the gas-phase reaction BiMe2(NEt2) → BiMe2 + NEt2 by r2SCAN-D4//PBE0-D3(BJ) (remark: not checked against measurements) → BDE at 298 K 153.8 kJ mol⁻¹
gas-phase reaction BH2 → BH + H by ωB97M-V//PBE0-D3(BJ) (remark: not checked against measurements) → BDE at 298 K 340.8 kJ mol⁻¹, ΔG_rxn at 298 K and 1 bar 313 kJ mol⁻¹, ΔG_rxn at 500 K and 1 bar 294 kJ mol⁻¹, ΔG_rxn at 700 K and 1 bar 274 kJ mol⁻¹
gas-phase reaction GeMe3(NH2) → GeMe3 + NH2 by ωB97M(2)//PBE0-D3(BJ) (remark: not checked against measurements) → BDE at 298 K 378.6 kJ mol⁻¹
gas-phase reaction ReEt(CO)5 → Re(CO)5 + Et by r2SCAN-D4//PBE0-D3(BJ) → BDE at 298 K 186.9 kJ mol⁻¹
gas-phase reaction AlMe2(dmae) → AlMe2 + dmae, dmae: 2-dimethylaminoethoxo by ωB97M(2)//PBE0-D3(BJ) (remark: not checked against measurements) → BDE at 298 K 580.5 kJ mol⁻¹
gas-phase reaction SbH2(OSiMe3) → SbH2 + OSiMe3 by r2SCAN-D4//PBE0-D3(BJ) (remark: not checked against measurements) → BDE at 298 K 313.4 kJ mol⁻¹
gas-phase reaction AuCl(CO) → AuCl + CO by ωB97M-V//PBE0-D3(BJ) (remark: this method missed its lab check) → BDE at 298 K 200.0 kJ mol⁻¹, ΔG_rxn at 298 K and 1 bar 155 kJ mol⁻¹, ΔG_rxn at 500 K and 1 bar 123 kJ mol⁻¹, ΔG_rxn at 700 K and 1 bar 92 kJ mol⁻¹
the gas-phase reaction SbBr → Sb + Br by PBE0-D3(BJ) → BDE at 298 K 263.2 kJ mol⁻¹, entropy of reaction, ΔS_rxn (T = 298 K, P = 1 bar) 94 J/(mol K)
the gas-phase reaction SiF3(OPh) → SiF3 + OPh by r2SCAN-D4//PBE0-D3(BJ) (remark: not checked against measurements) → BDE at 298 K 415.6 kJ mol⁻¹
gas-phase reaction Se(OtBu)2 → Se(OtBu) + OtBu by ωB97M(2)//PBE0-D3(BJ) (remark: not checked against measurements) → BDE at 298 K 254.3 kJ mol⁻¹
gas-phase reaction InCl2(iPr-amd) → InCl2 + iPr-amd, iPr-amd: N,N'-diisopropylacetamidinato by CCSD(T)//PBE0-D3(BJ) (remark: not checked against measurements) → BDE at 298 K 362.1 kJ mol⁻¹
the gas-phase reaction GaCl3(C2H4) → GaCl3 + C2H4 by ωB97M(2)//PBE0-D3(BJ) (remark: this method missed its lab check) → BDE at 298 K 43.7 kJ mol⁻¹
gas-phase reaction MoF(OH)4 → MoF(OH)3 + OH by CCSD(T)//PBE0-D3(BJ) (remark: not checked against measurements) → BDE at 298 K 341.1 kJ mol⁻¹
gas-phase reaction Ti(OMe)4(NMe3) → Ti(OMe)4 + NMe3 by ωB97M(2)//PBE0-D3(BJ) (remark: not checked against measurements) → BDE at 298 K 66.6 kJ mol⁻¹
gas-phase reaction Pd(dmap)2 → Pd(dmap) + dmap, dmap: 1-dimethylamino-2-propoxo by ωB97M(2)//PBE0-D3(BJ) (remark: not checked against measurements; far from the other functionals) → BDE at 298 K 436.4 kJ mol⁻¹
gas-phase reaction Sn(NH2)2 → Sn(NH2) + NH2 by CCSD(T)//PBE0-D3(BJ) (remark: not checked against measurements) → BDE at 298 K 313.1 kJ mol⁻¹
the gas-phase reaction TiCp2H2 → TiCp2H + H by ωB97M-V//PBE0-D3(BJ) (remark: not checked against measurements) → BDE at 298 K 213.9 kJ mol⁻¹, ΔG_rxn at 298 K and 1 bar 179 kJ mol⁻¹, ΔG_rxn at 500 K and 1 bar 155 kJ mol⁻¹, ΔG_rxn at 700 K and 1 bar 131 kJ mol⁻¹
gas-phase reaction ZnPh2 → ZnPh + Ph by CCSD(T)//PBE0-D3(BJ) (remark: not checked against measurements) → BDE at 298 K 364.5 kJ mol⁻¹
the gas-phase reaction CuCl(C2Me2) → CuCl + butyne, C2Me2: 2-butyne, butyne: 2-butyne by r2SCAN-D4//PBE0-D3(BJ) (remark: this method missed its lab check) → BDE at 298 K 206.2 kJ mol⁻¹
gas-phase reaction AlCl2(O2CH) → AlCl2 + O2CH by PBE0-D3(BJ) (remark: not checked against measurements) → BDE at 298 K 535.6 kJ mol⁻¹, entropy of reaction, ΔS_rxn (T = 298 K, P = 1 bar) 189 J/(mol K)
the gas-phase reaction ZnCl(dmp) → ZnCl + dmp, dmp: 3-dimethylaminopropyl by CCSD(T)//PBE0-D3(BJ) (remark: not checked against measurements) → BDE at 298 K 379.8 kJ mol⁻¹
gas-phase reaction S(OH) → S + OH by ωB97M(2)//PBE0-D3(BJ) (remark: not checked against measurements) → BDE at 298 K 321.5 kJ mol⁻¹
the gas-phase reaction YCl3(NMe3) → YCl3 + NMe3 by ωB97M(2)//PBE0-D3(BJ) (remark: not checked against measurements) → BDE at 298 K 170.3 kJ mol⁻¹
gas-phase reaction SeI2 → SeI + I by ωB97M-V//PBE0-D3(BJ) (remark: spin-orbit coupling is treated only roughly) → BDE at 298 K 132.6 kJ mol⁻¹, ΔG_rxn at 298 K and 1 bar 99 kJ mol⁻¹, ΔG_rxn at 500 K and 1 bar 75 kJ mol⁻¹, ΔG_rxn at 700 K and 1 bar 51 kJ mol⁻¹